Computed values

Task: estimate the DFT-r2SCAN result for Cu-site Sb in cuprite Cu2O.
Answer: nearest-neighbour distance d_NN of Sb (neighbour: O), charge +2 2.17 Å, displacement of Sb from the lattice site in charge state +2 0.01 Å, nearest-neighbour distance d_NN of Sb (neighbour: O), charge +1 2.19 Å, displacement of Sb from the lattice site in charge state +1 0.01 Å, nearest-neighbour distance d_NN of Sb (neighbour: O), charge 0 2.23 Å and displacement of Sb from the lattice site in charge state 0 0.00 Å

Task: estimate the DD-RSH-CAM result for Sb on Si's site in alpha-quartz SiO2 in P3221.
Answer: nearest-neighbour distance d_NN of Sb (neighbour: O), charge -3 1.95 Å and displacement of Sb from the lattice site in charge state -3 0.51 Å

Task: estimate the DFT-r2SCAN result for In-site Sb in cubic In2O3 (Wyckoff 8a site, 6-fold coordinated by O, mean neighbour distance 2.18 Å).
Answer: nearest-neighbour distance d_NN of Sb (neighbour: O), charge +2 2.01 Å and displacement of Sb from the lattice site in charge state +2 0.01 Å

Q: What does DFT-r2SCAN give for Zn-site Sb in wurtzite OZn?
A: The nearest-neighbour distance d_NN of Sb (neighbour: O), charge +3 is 1.91 Å, the displacement of Sb from the lattice site in charge state +3 is 0.03 Å, the nearest-neighbour distance d_NN of Sb (neighbour: O), charge +2 is 1.99 Å, the displacement of Sb from the lattice site in charge state +2 is 0.01 Å, the nearest-neighbour distance d_NN of Sb (neighbour: O), charge +1 is 2.05 Å and the displacement of Sb from the lattice site in charge state +1 is 0.16 Å.

Q: What does DD-RSH-CAM give for La-site Sb in rhombohedral AlLaO3 in #167?
A: The nearest-neighbour distance d_NN of Sb (neighbour: O), charge +2 is 2.02 Å, the displacement of Sb from the lattice site in charge state +2 is 0.67 Å, the nearest-neighbour distance d_NN of Sb (neighbour: O), charge 0 is 2.20 Å and the displacement of Sb from the lattice site in charge state 0 is 0.56 Å.

Q: What does DFT-HSE06 give for Nb-site Sb in ζ-Nb2O5 (remark: this charge state isn't settled)?
A: The nearest-neighbour distance d_NN of Sb (neighbour: O), charge -2 is 1.97 Å and the displacement of Sb from the lattice site in charge state -2 is 0.11 Å.

Q: What does DFT-r2SCAN give for Sb on Zr's site in HfZrO4 in P21 (an ordered alloy)?
A: The nearest-neighbour distance d_NN of Sb (neighbour: O), charge +1 is 1.97 Å, the displacement of Sb from the lattice site in charge state +1 is 0.10 Å, the nearest-neighbour distance d_NN of Sb (neighbour: O), charge -1 is 2.09 Å and the displacement of Sb from the lattice site in charge state -1 is 0.15 Å.

Q: What does DFT-r2SCAN give for In-site Sb in GaInO4Zn in #160?
A: The nearest-neighbour distance d_NN of Sb (neighbour: O), charge +2 is 2.02 Å and the displacement of Sb from the lattice site in charge state +2 is 0.01 Å.

Task: estimate the DFT-r2SCAN result for Sb on Nb's site in ferroelectric LiNbO3 in R3c (remark: this charge state isn't settled).
Answer: nearest-neighbour distance d_NN of Sb (neighbour: O), charge +4 1.89 Å, displacement of Sb from the lattice site in charge state +4 0.20 Å, nearest-neighbour distance d_NN of Sb (neighbour: O), charge +3 1.91 Å, displacement of Sb from the lattice site in charge state +3 0.15 Å, nearest-neighbour distance d_NN of Sb (neighbour: O), charge +1 1.94 Å and displacement of Sb from the lattice site in charge state +1 0.19 Å

Q: What does DFT-HSE06 give for Sb on Ge's site in rutile GeO2 in P42/mnm?
A: The nearest-neighbour distance d_NN of Sb (neighbour: O), charge +1 is 1.95 Å and the displacement of Sb from the lattice site in charge state +1 is 0.00 Å.

Task: estimate the DFT-r2SCAN result for Ti-site Sb in tetragonal BaO3Ti (remark: the perfect host is probably unstable at 0 K).
Answer: nearest-neighbour distance d_NN of Sb (neighbour: O), charge +1 1.97 Å and displacement of Sb from the lattice site in charge state +1 0.12 Å

Task: estimate the DFT-HSE06 result for Zn-site Sb in O4SnZn2 in #91 (4c site, 4-fold coordinated by oxygen, average site–O distance 1.99 Å).
Answer: nearest-neighbour distance d_NN of Sb (neighbour: O), charge +3 1.88 Å, displacement of Sb from the lattice site in charge state +3 0.00 Å, nearest-neighbour distance d_NN of Sb (neighbour: O), charge +1 2.07 Å and displacement of Sb from the lattice site in charge state +1 0.02 Å

Task: estimate the DFT-HSE06 result for Sb on Mg's site in MgO in Fm-3m.
Answer: nearest-neighbour distance d_NN of Sb (neighbour: O), charge -1 2.20 Å and displacement of Sb from the lattice site in charge state -1 0.42 Å

Task: estimate the DFT-r2SCAN result for Zr-site Sb in O2Zr in #29.
Answer: nearest-neighbour distance d_NN of Sb (neighbour: O), charge +1 1.96 Å, displacement of Sb from the lattice site in charge state +1 0.14 Å, nearest-neighbour distance d_NN of Sb (neighbour: O), charge -1 2.08 Å and displacement of Sb from the lattice site in charge state -1 0.16 Å